{"formula": "ordered Sn0.9Si0.1", "sg": "No. 160", "case": "+2% biaxial strain parallel to (0001)", "xc": "r²SCAN", "out-of-plane strain normal to (0001) [%]": -0.924}
{"formula": "CaVZnF6", "sg": "No. 149", "case": "+1.2% biaxial strain parallel to (0001)", "xc": "HSE06", "out-of-plane strain normal to (0001) [%]": -1.792}
{"formula": "β-BaHfP2O8", "case": "-0.75% biaxial strain parallel to (0001)", "xc": "r²SCAN", "out-of-plane strain normal to (0001) [%]": 0.604}
{"formula": "Sc3Zn2Ga", "sg": "No. 164", "case": "+1.6% biaxial strain parallel to (0001)", "xc": "r²SCAN", "out-of-plane strain normal to (0001) [%]": -0.485}
{"formula": "VSnS2Se2", "sg": "No. 164", "case": "+1% biaxial strain parallel to (0001)", "xc": "rVV10", "out-of-plane strain normal to (0001) [%]": -1.091}
{"formula": "In4GaP2Sb3", "sg": "R3m", "case": "+2.4% biaxial strain in the (0001) plane", "xc": "r²SCAN", "out-of-plane strain normal to (0001) [%]": -1.263}
{"formula": "LaInO3", "sg": "No. 194", "case": "+2.4% biaxial strain parallel to (0001)", "xc": "HSE06", "out-of-plane strain normal to (0001) [%]": -2.675}
{"formula": "Pb6CdSTe6", "sg": "No. 160", "case": "+0.75% biaxial strain parallel to (0001)", "xc": "HSE06", "out-of-plane strain normal to (0001) [%]": -0.779}
{"formula": "GaAl3BAs5", "sg": "No. 160", "case": "-1.5% biaxial strain parallel to (0001)", "xc": "HSE06", "out-of-plane strain normal to (0001) [%]": 0.688}
{"formula": "PbSnS2", "sg": "No. 166", "case": "+0.5% biaxial strain parallel to (0001)", "xc": "r²SCAN", "out-of-plane strain normal to (0001) [%]": -0.539}
{"formula": "hexagonal diamond Sn", "sg": "No. 194", "case": "-1.5% biaxial strain parallel to (0001)", "xc": "r²SCAN", "out-of-plane strain normal to (0001) [%]": 0.657}
{"formula": "magnesite (MgCO3)", "sg": "R-3c", "case": "-0.75% biaxial strain in the (0001) plane", "xc": "GGA-PBEsol", "out-of-plane strain normal to (0001) [%]": 0.620}
{"formula": "TlSiS3", "sg": "P-31m", "case": "+1% biaxial strain in the (0001) plane", "xc": "r2SCAN+D3(BJ)", "out-of-plane strain normal to (0001) [%]": -0.509}
{"formula": "Mg2PbS3", "sg": "No. 164", "case": "+1% biaxial strain parallel to (0001)", "xc": "r²SCAN", "out-of-plane strain normal to (0001) [%]": -0.668}
{"formula": "ScAgO2", "sg": "P63/mmc", "case": "-0.5% biaxial strain in the (0001) plane", "xc": "GGA-PBEsol", "out-of-plane strain normal to (0001) [%]": 0.254}
{"formula": "GeSi2", "sg": "No. 164", "case": "+3% biaxial strain parallel to (0001)", "xc": "r²SCAN", "out-of-plane strain normal to (0001) [%]": -0.999}
{"formula": "ZrS2", "sg": "No. 166", "case": "+1% biaxial strain parallel to (0001)", "xc": "r2SCAN+D3(BJ)", "out-of-plane strain normal to (0001) [%]": -0.520}
{"formula": "Cd4Zn3S5Te2", "sg": "No. 160", "case": "-0.5% biaxial strain parallel to (0001)", "xc": "r²SCAN", "out-of-plane strain normal to (0001) [%]": 0.346}
{"formula": "BeZnTe2", "sg": "No. 156", "case": "-1.5% biaxial strain parallel to (0001)", "xc": "r²SCAN", "out-of-plane strain normal to (0001) [%]": 0.616}
{"formula": "ordered Ge0.25Si0.75", "sg": "No. 156", "case": "-2.4% biaxial strain parallel to (0001)", "xc": "r²SCAN", "out-of-plane strain normal to (0001) [%]": 0.763}
{"formula": "SiSn", "sg": "P63mc", "case": "-1% biaxial strain in the (0001) plane", "xc": "HSE06", "out-of-plane strain normal to (0001) [%]": 0.424}
{"formula": "NiB4", "sg": "No. 166", "case": "-1% biaxial strain parallel to (0001)", "xc": "r²SCAN", "out-of-plane strain normal to (0001) [%]": 0.645}
{"formula": "Hf3S2Se2Te2", "sg": "No. 156", "case": "-0.75% biaxial strain parallel to (0001)", "xc": "r2SCAN+D3(BJ)", "out-of-plane strain normal to (0001) [%]": 0.360}
{"formula": "ordered Sn0.5Ge1.5C", "sg": "No. 156", "case": "-0.8% biaxial strain parallel to (0001)", "xc": "r²SCAN", "out-of-plane strain normal to (0001) [%]": 0.309}